Calculated properties

LiPd2Sn in Fm-3m, (001) top surface, current along [110], single crystal with fully diffuse surfaces by r²SCAN + a Boltzmann size-effect model (remark: not checked against measurements; its bulk resistivity comes from a calculation that missed its lab check; the phonons aren't converged; the lattice has imaginary phonons at 295 K in one or more functionals) -> thin-film resistivity at 295 K and 5 nm thickness 20.0 μΩ-cm, thin-film resistivity at 295 K and 10 nm thickness 14.9 μΩ-cm, thin-film resistivity at 295 K and 20 nm thickness 12.0 μΩ-cm